Relaxed structures from a DFT study of these cases:
- a Ge dangling bond (backed by two Ge and one O) with Sb in place of the Ge near the interface of HfO2 on Ge(001)
- a Ge dangling bond (backed by two Ge and one O) near the interface of HfO2 on Ge(001)

They can include metastable forms and reference structures, such as a clean host or a free molecule. Learned potentials proposed many of the starting structures, and made any amorphous part.

A periodic cell (Ge87H3Hf37O86Sb, charge -1, net moment 1 μB), relaxed in HSE06:
214
Lattice="11.3521 0 0 0 11.3521 0 -0.0988 -0.4446 27.7928" pbc="T T T"
Sb 0.09 8.312 0.124
Ge 0.414 2.427 0.509
Ge 5.847 8.005 0.546
Ge 8.534 0.318 0.575
Ge 8.145 5.562 0.598
Ge 5.078 3.253 0.708
Ge 3.28 5.036 0.67
Ge 2.641 11.323 0.688
Ge 7.094 9.896 1.681
Ge 9.866 6.993 1.762
Ge 4.191 1.356 1.956
Ge 10.043 1.448 2.046
Ge 1.468 4.091 1.978
Ge 4.191 6.918 1.976
Ge 1.257 9.783 1.978
Ge 6.925 4.098 2.066
Ge 11.27 5.552 3.226
Ge 8.489 8.47 3.207
Ge 5.664 11.221 3.228
Ge 2.784 8.422 3.32
Ge 8.508 2.783 3.397
Ge 11.322 11.253 3.441
Ge 2.793 2.68 3.466
Ge 5.638 5.613 3.474
Ge 7.083 1.265 4.701
Ge 1.363 6.953 4.679
Ge 4.248 9.842 4.72
Ge 4.223 4.137 4.816
Ge 9.915 4.217 4.792
Ge 7.103 7.084 4.75
Ge 9.87 9.811 4.754
Ge 1.39 1.295 4.872
Ge 5.688 2.705 6.145
Ge 2.779 5.573 6.147
Ge 11.324 8.38 6.12
Ge 11.318 2.763 6.212
Ge 8.505 5.657 6.183
Ge 5.664 8.455 6.175
Ge 2.858 11.235 6.208
Ge 8.475 11.241 6.159
Ge 7.086 4.166 7.545
Ge 4.211 6.997 7.539
Ge 1.395 9.791 7.549
Ge 4.289 1.322 7.609
Ge 9.886 1.317 7.58
Ge 1.407 4.187 7.613
Ge 9.938 7.027 7.625
Ge 7.092 9.853 7.609
Ge -0.023 -0.127 8.947
Ge 5.637 5.576 8.944
Ge 5.705 -0.09 9.032
Ge 2.857 2.766 8.992
Ge 8.511 2.783 8.986
Ge -0.003 5.599 9.033
Ge 2.796 8.382 8.978
Ge 8.54 8.474 9.031
Ge 1.402 1.306 10.312
Ge 7.078 7.003 10.322
Ge 4.241 9.796 10.342
Ge 7.137 1.357 10.422
Ge 4.248 4.202 10.443
Ge 9.959 4.155 10.43
Ge 1.383 7.028 10.478
Ge 9.974 9.874 10.498
Ge 2.812 -0.118 11.682
Ge 8.53 5.66 11.743
Ge 5.647 8.374 11.744
Ge 0.041 2.675 11.8
Ge 5.692 2.752 11.81
Ge 8.621 0.033 11.889
Ge 2.761 5.571 11.876
Ge 0.028 8.465 11.981
Ge 7.069 9.917 13.044
Ge 4.155 1.323 13.082
Ge 7.264 4.098 13.131
Ge 4.215 6.984 13.231
Ge 1.339 4.129 13.277
Ge 9.91 6.997 13.332
Ge 1.516 9.959 13.323
Ge 10.086 1.358 13.444
Ge 5.903 5.657 14.327
Ge 5.533 -0.151 14.395
Ge 10.825 5.081 14.51
Ge 8.21 8.37 14.51
Ge 2.698 2.557 14.591
Ge 9.107 3.305 14.576
Ge 3.222 8.759 14.599
O 6.817 7.21 14.713
Ge 0.391 0.15 14.922
O 4.448 10.003 15.216
H 6.319 0.583 15.492
O 1.615 1.392 15.545
O 3.906 3.073 15.69
H 11.273 5.313 15.941
O 5.891 5.263 16.051
O 3.09 5.6 16.145
O 2.682 8.412 16.198
O 8.047 8.816 16.216
O 8.679 3.063 16.262
O 11.081 10.741 16.333
O 8.535 5.951 16.709
Hf 6.707 7.139 16.879
O 0.203 7.739 16.893
Hf 4.144 4.353 17.29
Hf 2.001 6.759 17.338
O 5.031 8.002 17.266
O 4.379 0.68 17.424
O 5.899 3.034 17.447
O 2.258 10.608 17.388
Hf 7.6 4.215 17.54
Hf 4.217 9.801 17.5
O 8.268 0.533 17.559
O 2.374 3.222 17.832
O 6.215 10.37 17.763
Hf 2.468 1.184 17.875
O 0.388 5.563 17.941
Hf 0.555 9.525 17.86
Hf 6.301 1.133 18.007
Hf 9.987 6.787 18.11
Hf 8.265 9.887 18.119
O 9.987 8.845 18.35
O 6.063 5.609 18.397
O 0.47 1.26 18.625
O 7.734 7.761 18.557
Hf 9.731 1.547 18.698
O 3.056 5.568 18.695
O 2.039 8.219 18.794
O 10.467 3.502 18.934
O 8.001 2.708 19.014
O 8.538 5.261 19.046
Hf 1.024 4.041 19.114
O 9.763 -0.31 19.441
O 4.082 9.846 19.55
O 4.295 3.616 19.842
O 0.931 10.22 19.795
O 5.768 0.856 19.894
O 2.851 1.042 19.853
Hf 6.948 6.48 19.96
O 10.385 6.73 20.05
O 7.563 10.091 20.039
Hf 9.132 3.946 20.53
O 5.976 8.116 20.589
Hf 0.845 0.752 20.689
O 1.426 5.269 20.729
Hf 3.498 5.349 20.69
Hf 2.446 9.052 20.666
O 9.965 1.858 20.821
O 1.184 2.772 20.79
Hf 5.684 10.196 20.769
Hf 4.439 2.009 20.925
Hf 9.165 10.315 21.231
O 3.358 7.274 21.265
O 7.933 5.436 21.381
O 5.431 5.734 21.44
O 10.551 4.553 21.8
Hf 10.855 6.731 21.945
O 0.844 8.343 22.023
O 9.337 8.465 21.964
O 1.945 10.838 22.024
O 4.082 9.489 22.075
O 10.81 -0.191 22.182
O 8.112 3.094 22.186
O 5.357 0.279 22.324
O 3.108 4.345 22.431
Hf 5.08 7.676 22.395
O 8.194 0.202 22.453
O 3.207 1.726 22.502
O 5.375 3.116 22.483
Hf 1.072 3.975 22.466
O 6.683 9.257 22.741
Hf 6.737 4.541 22.759
Hf 9.525 1.832 22.906
O 0.198 2.193 23.299
Hf 3.552 -0.134 23.355
O 0.843 5.836 23.399
O 6.703 6.68 23.412
Hf 0.594 9.844 23.359
O 9.521 6.427 23.502
Hf 8.275 8.11 23.748
Hf 6.678 -0.203 23.928
Hf 3.865 3.173 23.941
O 2.355 9.826 24.336
O 4.569 7.499 24.356
O 10.313 9.039 24.359
O 9.429 3.322 24.524
O 1.866 3.695 24.538
O 4.913 10.413 24.696
O 8.926 0.921 24.757
O 6.397 1.666 24.764
O 7.266 4.513 24.756
O 4.793 4.749 24.765
O 0.182 -0.027 24.91
O 3.01 1.374 24.908
O 7.894 9.808 24.944
Hf 1.052 1.806 25.137
Hf 9.288 5.303 25.159
Hf 5.989 6.284 25.349
Hf 1.488 5.707 25.361
O 8.031 6.949 25.525
Hf 9.705 10.572 25.492
Hf 3.622 8.851 25.62
Hf 7.922 2.487 25.714
O 2.16 7.498 25.75
O 11.024 5.678 26.053
O -0.065 2.482 26.668
O 5.171 7.788 26.693
O 2.584 4.882 26.871
O 8.549 4.211 26.96
H 5.409 2.473 27.059
O 7.89 1.168 27.292
O 3.337 9.911 27.287
O 9.612 10.29 27.415
O 1.484 0.748 27.673
O 6.658 6.089 27.693

A periodic cell (Ge87H3Hf37O86Sb, charge -2), relaxed in HSE06:
214
Lattice="11.3521 0 0 0 11.3521 0 -0.0988 -0.4446 27.7928" pbc="T T T"
Sb 0.313 8.101 0.193
Ge 0.397 2.446 0.51
Ge 8.477 0.371 0.602
Ge 3.259 5.078 0.641
Ge 8.137 5.595 0.626
Ge 5.822 8.009 0.559
Ge 5.058 3.287 0.723
Ge 2.597 11.323 0.693
Ge 9.874 7.056 1.73
Ge 7.064 9.916 1.693
Ge 4.163 1.367 1.945
Ge 1.432 4.15 1.947
Ge 4.135 6.953 1.976
Ge 1.194 9.779 1.96
Ge 10.016 1.48 2.06
Ge 6.907 4.126 2.083
Ge 11.208 5.578 3.215
Ge 8.471 8.482 3.198
Ge 5.632 11.235 3.239
Ge 2.753 8.482 3.323
Ge 2.76 2.715 3.436
Ge 8.492 2.815 3.42
Ge 11.304 11.275 3.434
Ge 5.605 5.648 3.471
Ge 7.065 1.278 4.699
Ge 1.34 6.967 4.651
Ge 4.24 9.845 4.747
Ge 9.851 9.827 4.746
Ge 4.199 4.152 4.804
Ge 9.916 4.226 4.821
Ge 7.09 7.1 4.754
Ge 1.374 1.317 4.864
Ge 5.666 2.718 6.138
Ge 2.753 5.589 6.133
Ge 11.307 8.388 6.108
Ge 2.843 -0.099 6.206
Ge 11.304 2.76 6.23
Ge 8.487 5.664 6.19
Ge 5.662 8.465 6.192
Ge 8.458 11.249 6.158
Ge 7.065 4.174 7.546
Ge 4.194 7.001 7.534
Ge 1.377 9.8 7.542
Ge 4.272 1.336 7.61
Ge 9.872 1.313 7.588
Ge 1.393 4.198 7.612
Ge 9.923 7.039 7.625
Ge 7.088 9.859 7.618
Ge 5.616 5.581 8.947
Ge 5.692 -0.082 9.027
Ge 11.311 -0.131 8.956
Ge 2.842 2.778 8.995
Ge 8.495 2.787 8.985
Ge -0.017 5.607 9.033
Ge 2.78 8.387 8.971
Ge 8.531 8.479 9.042
Ge 1.387 1.309 10.309
Ge 7.065 7.004 10.327
Ge 4.233 9.796 10.333
Ge 7.125 1.358 10.423
Ge 9.946 4.158 10.429
Ge 4.234 4.205 10.451
Ge 1.373 7.03 10.477
Ge 9.963 9.87 10.512
Ge 2.804 -0.121 11.669
Ge 8.517 5.658 11.749
Ge 5.632 8.376 11.747
Ge 0.029 2.676 11.802
Ge 5.68 2.749 11.811
Ge 8.604 0.03 11.896
Ge 2.748 5.575 11.883
Ge 0.021 8.46 11.984
Ge 4.141 1.315 13.074
Ge 7.25 4.092 13.135
Ge 7.053 9.914 13.055
Ge 4.201 6.989 13.24
Ge 1.326 4.129 13.284
Ge 9.906 6.992 13.338
Ge 1.514 9.956 13.31
Ge 10.074 1.355 13.445
Ge 5.892 5.658 14.326
Ge 5.508 -0.157 14.402
Ge 10.81 5.071 14.521
Ge 8.208 8.367 14.513
Ge 2.691 2.551 14.584
Ge 9.091 3.296 14.583
Ge 3.194 8.751 14.616
O 6.836 7.186 14.725
Ge 0.39 0.141 14.904
O 4.418 10 15.229
H 6.288 0.58 15.499
O 1.607 1.382 15.54
O 3.909 3.023 15.69
O 5.877 5.261 16.05
H 11.261 5.288 15.953
O 3.065 5.539 16.102
O 2.626 8.383 16.204
O 8.05 8.799 16.226
O 8.662 3.044 16.267
O 11.113 10.687 16.305
O 8.552 5.922 16.743
Hf 6.722 7.115 16.89
O 0.195 7.649 16.892
O 5.046 8.004 17.224
Hf 4.17 4.333 17.275
Hf 2.014 6.681 17.332
O 4.395 0.678 17.442
O 5.913 3.017 17.423
O 2.28 10.6 17.379
Hf 4.242 9.797 17.513
O 8.295 0.497 17.59
Hf 7.613 4.194 17.57
Hf 2.484 1.176 17.848
O 2.387 3.221 17.831
Hf 0.602 9.451 17.801
O 6.231 10.366 17.757
Hf 6.325 1.127 18.027
O 0.418 5.488 17.981
Hf 10.018 6.752 18.133
Hf 8.28 9.847 18.127
O 10.015 8.837 18.321
O 6.095 5.592 18.393
O 0.459 1.357 18.611
O 3.226 5.644 18.641
O 7.738 7.75 18.577
Hf 9.697 1.526 18.751
O 2.043 8.171 18.785
O 10.358 3.486 18.934
O 7.936 2.663 19.03
Hf 0.939 3.865 19.101
O 8.531 5.246 19.098
O 9.822 11.037 19.52
O 4.092 9.814 19.557
O 0.957 10.195 19.727
O 2.83 1.024 19.829
O 4.301 3.578 19.796
O 5.762 0.823 19.901
Hf 6.947 6.456 19.983
O 7.572 10.093 20.04
O 10.411 6.757 20.062
Hf 9.077 3.917 20.592
O 1.456 5.134 20.624
Hf 3.492 5.314 20.63
O 5.978 8.096 20.608
Hf 0.814 0.669 20.666
Hf 2.439 9.014 20.654
O 1.109 2.68 20.825
Hf 5.69 10.17 20.798
O 9.882 1.868 20.865
Hf 4.421 1.982 20.901
O 3.323 7.232 21.27
Hf 9.141 10.304 21.275
O 7.89 5.411 21.428
O 5.406 5.712 21.436
O 10.543 4.57 21.771
Hf 10.819 6.742 21.972
O 0.825 8.34 22.016
O 9.311 8.438 21.966
O 1.94 10.806 21.999
O 4.07 9.456 22.076
O 10.812 -0.212 22.181
O 5.352 0.254 22.332
O 8.081 3.095 22.266
O 5.366 3.068 22.436
Hf 1.061 3.952 22.444
O 3.091 4.279 22.371
Hf 5.047 7.638 22.395
O 8.189 0.197 22.497
O 3.197 1.692 22.483
O 6.686 9.267 22.735
Hf 6.664 4.528 22.816
Hf 9.494 1.832 22.971
Hf 3.543 -0.152 23.349
O 0.158 2.212 23.34
O 0.859 5.828 23.348
O 6.694 6.682 23.412
Hf 0.586 9.83 23.37
O 9.505 6.414 23.53
Hf 8.255 8.1 23.761
Hf 3.856 3.142 23.897
Hf 6.667 -0.207 23.956
O 10.302 9.027 24.34
O 2.344 9.837 24.337
O 4.583 7.517 24.361
O 1.877 3.683 24.509
O 4.853 4.768 24.549
O 9.396 3.307 24.567
O 4.9 10.407 24.704
O 8.881 0.905 24.82
O 6.362 1.676 24.764
O 7.249 4.511 24.813
O 0.161 -0.026 24.905
O 3.005 1.359 24.89
O 7.88 9.791 24.957
Hf 1.047 1.798 25.152
Hf 9.269 5.287 25.194
Hf 1.504 5.69 25.329
Hf 5.987 6.293 25.358
O 7.998 6.951 25.532
Hf 9.698 10.547 25.514
Hf 3.611 8.855 25.628
O 2.165 7.49 25.655
Hf 7.872 2.496 25.756
O 11.044 5.606 26.001
O -0.069 2.5 26.663
O 5.146 7.787 26.7
O 2.716 4.873 26.775
O 8.544 4.226 26.993
H 5.403 2.527 27.069
O 3.295 9.913 27.283
O 7.79 1.235 27.356
O 9.55 10.382 27.424
O 1.472 0.772 27.659
O 6.629 6.092 27.697
